{"compound": "Ni3GeSi", "space_group": "P-6m2", "system": "(11-20) surface, 5.7 Å film", "method": "mBEEF", "work function φ [eV]": 5.0}
{"compound": "intermetallic MgScZr", "system": "slab cut parallel to the (100) plane, about 8 Å thick, with Al for the outermost Mg", "method": "DFT (LDA)", "work function φ [eV]": 3.1}
{"compound": "intermetallic Fe2Al", "system": "slab cut parallel to the (0001) plane, about 10 Å thick ({111} on the underlying cubic axes), with Co for the outermost Fe", "method": "DFT-HSE06", "remark": "doubtful", "work function φ [eV]": 4.2}
{"compound": "Co2Pd3Ni4", "space_group": "C2/m", "system": "(001) surface, 22.0 Å film", "method": "DFT-r2SCAN", "work function φ [eV]": 4.8}